Computed values

Task: estimate the r2SCAN with the gap of HSE06, with independent particles result for ZnAs2Br2 (space group R-3m, No. 166).
Answer: k (film, λ = 193 nm) 1.84 and film refractive index at 193 nm 2.31

Task: estimate the r2SCAN+U with the gap of HSE06, with independent particles result for columbite-type MnV2O6.
Answer: k (film, λ = 193 nm) 1.35 and film refractive index at 193 nm 1.98

Task: estimate the r2SCAN+rVV10, with independent particles result for Hg2Ta3Se6 (space group R3m).
Answer: k (film, λ = 193 nm) 2.02, film refractive index at 193 nm 1.82 and film thickness required to reach an optical density of 3 at 193 nm 53 nm

Q: What does r2SCAN, with independent particles give for Hf3CN (space group R3m)?
A: The k (film, λ = 193 nm) is 1.67 and the film refractive index at 193 nm is 2.19.

Q: What does r2SCAN+U with the gap of HSE06, with independent particles give for Cu2WO4 (space group I4_1/amd, No. 141)?
A: The k (film, λ = 193 nm) is 0.80 and the film refractive index at 193 nm is 2.02.

Q: What does r2SCAN with the gap of HSE06, with independent particles give for Mg19Zn8N18 (space group I4/mmm, No. 139)?
A: The k (film, λ = 193 nm) is 1.16 and the film refractive index at 193 nm is 2.20.

Q: What does r2SCAN, with independent particles give for Hf2OsRh (space group Fm-3m)?
A: The k (film, λ = 193 nm) is 2.38, the film refractive index at 193 nm is 2.06 and the film thickness required to reach an optical density of 3 at 193 nm is 44 nm.

Task: estimate the r2SCAN+rVV10 with the gap of HSE06, with independent particles result for Sb2O2ClF (space group P-1).
Answer: k (film, λ = 193 nm) 1.20 and film refractive index at 193 nm 2.27

Task: estimate the r2SCAN+U with the gap of HSE06, with independent particles result for Cu3TiO4 (space group C2/m, No. 12).
Answer: k (film, λ = 193 nm) 1.32 and film refractive index at 193 nm 2.04

Q: What does r2SCAN, with independent particles give for Ba3MoN3 (space group P6_3/m, No. 176)?
A: The k (film, λ = 193 nm) is 1.24 and the film refractive index at 193 nm is 1.76.

Q: What does r2SCAN+rVV10 with the gap of HSE06, with independent particles give for Hg2In4O2SeS4Cl2 (space group Pm)?
A: The k (film, λ = 193 nm) is 1.27 and the film refractive index at 193 nm is 2.26.

Q: What does r2SCAN, with independent particles give for β-CoAl?
A: The k (film, λ = 193 nm) is 2.01, the film refractive index at 193 nm is 2.47 and the film thickness required to reach an optical density of 3 at 193 nm is 51 nm.

Q: What does r2SCAN+U with the gap of HSE06, with independent particles give for Cu3Hf2Nb2O12 (space group Pn-3, No. 201)?
A: The k (film, λ = 193 nm) is 1.54 and the film refractive index at 193 nm is 2.19.

Task: estimate the r2SCAN+rVV10, with independent particles result for Hg3TaW2S6 (space group Pmc2_1, No. 26).
Answer: k (film, λ = 193 nm) 2.06, film refractive index at 193 nm 2.12 and film thickness required to reach an optical density of 3 at 193 nm 51 nm

Q: What does r2SCAN with the gap of HSE06, with independent particles give for CsCaInS3 (space group C2/c, No. 15)?
A: The k (film, λ = 193 nm) is 1.40 and the film refractive index at 193 nm is 2.30.

Q: What does r2SCAN, with independent particles give for Y2AsBr2 (space group R-3m, No. 166)?
A: The k (film, λ = 193 nm) is 1.27 and the film refractive index at 193 nm is 2.33.

Q: What does r2SCAN with the gap of HSE06, with independent particles give for CaAgI3 (space group R-3, No. 148)?
A: The k (film, λ = 193 nm) is 1.41 and the film refractive index at 193 nm is 2.31.

Task: estimate the r2SCAN, with independent particles result for CoRuGa2 (space group Fm-3m, No. 225).
Answer: k (film, λ = 193 nm) 1.66, film refractive index at 193 nm 2.75 and film thickness required to reach an optical density of 3 at 193 nm 61 nm

Task: estimate the r2SCAN with the gap of HSE06, with independent particles result for Na2AgPS4 (space group P21).
Answer: k (film, λ = 193 nm) 1.34 and film refractive index at 193 nm 2.35

Q: What does r2SCAN with the gap of HSE06, with independent particles give for Ga2Al3SeI9 (space group P1)?
A: The k (film, λ = 193 nm) is 1.27 and the film refractive index at 193 nm is 2.21.

Q: What does r2SCAN, with independent particles give for InN (space group Pa-3, No. 205)?
A: The k (film, λ = 193 nm) is 1.34 and the film refractive index at 193 nm is 2.05.

Task: estimate the r2SCAN, with independent particles result for MnIrAl4 (space group Pmmm, No. 47).
Answer: k (film, λ = 193 nm) 2.81, film refractive index at 193 nm 1.81 and film thickness required to reach an optical density of 3 at 193 nm 38 nm

Q: What does r2SCAN with the gap of HSE06, with independent particles give for NaPt2S3 (space group R-3m, No. 166)?
A: The k (film, λ = 193 nm) is 1.13 and the film refractive index at 193 nm is 2.23.

Task: estimate the r2SCAN, with independent particles result for MnRuAl3 (space group I4mm, No. 107).
Answer: k (film, λ = 193 nm) 2.29, film refractive index at 193 nm 2.10 and film thickness required to reach an optical density of 3 at 193 nm 46 nm